PBEsol gives HfTaSnO6 (Imm2) a formation energy from the elements of -2.62 eV atom⁻¹. PET-OMat-S (machine-learned potential) predicts that Mg₃Cd₅Se₂Te₆ (#160) has a formation energy from the elements of -0.66 eV atom⁻¹. PBEsol predicts that BaPbZr₂O₆ (#38) has a formation energy from the elements of -2.99 eV atom⁻¹. MACE-MPA-0+D3(BJ) (machine-learned potential) predicts that Sc₅GaN₆ (#187) has a formation energy from the elements of -1.69 eV atom⁻¹. r2SCAN predicts that Ti₄GaAl₃ (#65) has a formation energy from the elements of -0.48 eV atom⁻¹. MACE-MPA-0 (machine-learned potential) gives WMoPdSi₃ (#38) a formation energy from the elements of -0.19 eV atom⁻¹. LDA gives Pb₂HgI₆ (#156) a formation energy from the elements of -0.93 eV atom⁻¹. PBE predicts that Zn6MnO8 (Fm-3m) has a formation energy from the elements of -1.39 eV atom⁻¹.